formula  space group  case  method  result
Ga2Al5P2As5  R3m  -1.5% uniaxial deformation along [1-100]  GGA-PBE  ⟨ε⊥⟩ 0.361 %
ordered Si0.625Ge0.375  P-43m  under an applied pressure of 0.5 GPa  PET-MAD-S 1.6 (machine-learned potential)  lowest zone-centre optic mode frequency (negative when imaginary) 110.6 cm⁻¹
AlZn  P4/mmm  -  r2SCAN meta-GGA  density of electronic states g(E) within roughly 0.2 eV on either side of the Fermi level 0.368 states/eV per atom; avg. Fermi velocity vF 14.30 10⁵ m/s
SnMoS2Se2  P3m1  +1.5% biaxial strain in the (0001) plane, other dimensions held  r2SCAN+rVV10  average nearest-neighbour interatomic distance 2.574 Å; shortest S–neighbor distance in the first coordination shell 2.485 Å; first-shell S bond distance (max.) 2.589 Å